First-principles data

L12 CoPt3, +3% biaxial strain in the (001) plane, other dimensions held by PBEsol+DMFT => long-time d-shell moment in the paramagnet (maximum over sites) 1.849 Bohr magnetons, largest instantaneous d-electron local moment 2.016 Bohr magnetons
Ir2CoNi (C2/m), +1.5% uniaxial strain along [100], other dimensions held by PBEsol+DMFT => long-time d-shell moment in the paramagnet (maximum over sites) 0.866 Bohr magnetons, largest instantaneous d-electron local moment 1.658 Bohr magnetons, quasiparticle mass enhancement 1/Z 1.785
Co2ZnSn (Fm-3m) by PBEsol+DMFT => long-time d-shell moment in the paramagnet (maximum over sites) 0.276 Bohr magnetons, largest instantaneous d-electron local moment 1.350 Bohr magnetons, quasiparticle mass enhancement 1/Z 1.640
ZrTa2VSi2 (Cm) by PBEsol+DMFT => long-time d-shell moment in the paramagnet (maximum over sites) 0.354 Bohr magnetons, largest instantaneous d-electron local moment 1.929 Bohr magnetons, quasiparticle mass enhancement 1/Z 1.157
MoV2N (P4/nmm) by PBEsol+DMFT => long-time d-shell moment in the paramagnet (maximum over sites) 0.221 Bohr magnetons, largest instantaneous d-electron local moment 1.900 Bohr magnetons, quasiparticle mass enhancement 1/Z 1.269
Pb2MgCrO6 (I4/m) by PBEsol+DMFT => long-time d-shell moment in the paramagnet (maximum over sites) 0.303 Bohr magnetons, largest instantaneous d-electron local moment 1.795 Bohr magnetons, quasiparticle mass enhancement 1/Z 1.254
NiSc2SiO6 (R-3) by PBEsol+DMFT => long-time d-shell moment in the paramagnet (maximum over sites) 1.868 Bohr magnetons, largest instantaneous d-electron local moment 1.907 Bohr magnetons
Pd5Pb (R32) by PBEsol+DMFT => long-time d-shell moment in the paramagnet (maximum over sites) 0.029 Bohr magnetons, largest instantaneous d-electron local moment 0.664 Bohr magnetons, quasiparticle mass enhancement 1/Z 1.068
V2InN (P6_3/mmc) by PBEsol+DMFT => long-time d-shell moment in the paramagnet (maximum over sites) 0.302 Bohr magnetons, largest instantaneous d-electron local moment 1.868 Bohr magnetons, quasiparticle mass enhancement 1/Z 1.377
LaMo2Si2N (I4/mmm) by PBEsol+DMFT => long-time d-shell moment in the paramagnet (maximum over sites) 0.082 Bohr magnetons, largest instantaneous d-electron local moment 1.733 Bohr magnetons, quasiparticle mass enhancement 1/Z 1.120
Ti3MgN2 (P63/mmc) by PBEsol+DMFT => long-time d-shell moment in the paramagnet (maximum over sites) 0.136 Bohr magnetons, largest instantaneous d-electron local moment 1.553 Bohr magnetons, quasiparticle mass enhancement 1/Z 1.198
TaNbMo2 (Fm-3m) by PBEsol+DMFT => long-time d-shell moment in the paramagnet (maximum over sites) 0.069 Bohr magnetons, largest instantaneous d-electron local moment 1.742 Bohr magnetons, quasiparticle mass enhancement 1/Z 1.077
Mg2Sc2Ni (Fmmm) by PBEsol+DMFT => long-time d-shell moment in the paramagnet (maximum over sites) 0.067 Bohr magnetons, largest instantaneous d-electron local moment 1.013 Bohr magnetons, quasiparticle mass enhancement 1/Z 1.071
Cs2KMoBr6 (Fm-3m) by PBEsol+DMFT => long-time d-shell moment in the paramagnet (maximum over sites) 2.858 Bohr magnetons, largest instantaneous d-electron local moment 3.056 Bohr magnetons
ZrNi2P2 (I4/mmm), +1% biaxial strain in the (100) plane, other dimensions held by PBEsol+DMFT => long-time d-shell moment in the paramagnet (maximum over sites) 0.033 Bohr magnetons, largest instantaneous d-electron local moment 0.956 Bohr magnetons, quasiparticle mass enhancement 1/Z 1.082
CoS (P4/nmm) by PBEsol+DMFT => long-time d-shell moment in the paramagnet (maximum over sites) 0.280 Bohr magnetons, largest instantaneous d-electron local moment 1.503 Bohr magnetons, quasiparticle mass enhancement 1/Z 1.442